Si(OSiH₃)₂Cl–OSiH₃ + H2O (aqueous Si–O cleavage, SiO₂ cluster model), associative route in pure H₂O, 3 explicit waters in addition to the reactants / ωB97M-V/C-PCM//B3LYP-D4 (remark: this method missed its lab check) / ΔG_RC relative to isolated reactants (T = 25 °C): 34.5 kJ/mol / free energy of the Si–O bond-forming transition state TS1 relative to the isolated reactants at 25 °C: 48.2 kJ/mol / G(first intermediate, adduct) − G(separated reactants) at 25 °C: 44.5 kJ/mol / ΔG‡(TS2, H transfer) measured from the separated reactants at 25 °C: 74.5 kJ/mol / relative Gibbs energy of the adduct INT2 (25 °C, separated reactants as zero): 64.7 kJ/mol / free energy of adduct intermediate IM3 with respect to the isolated reactants at 25 °C: 53.5 kJ/mol
amorphous carbon-doped silicon oxide (SiCOH) with a methyl/Si molar ratio of two thirds (represented by Si₂₇C₁₈O₄₅H₅₄), one Ne atom, passing through the bottleneck of one cell (ring of 13 Si and 13 O), centred 1.42 Å from the nearest atom of the undeformed glass, tightest contact Ne to H at 2.31 Å / rev-vdW-DF2 on r2SCAN+rVV10 geometries (remark: not checked against measurements; the glass is a bond-switching model) / permeation barrier (highest point on the lowest-barrier path through the glass, relative to the free gas): 0.27 eV / overall diffusion barrier along the optimal minimum-energy path (MEP) through the glass, referenced to the lowest-energy site: 0.39 eV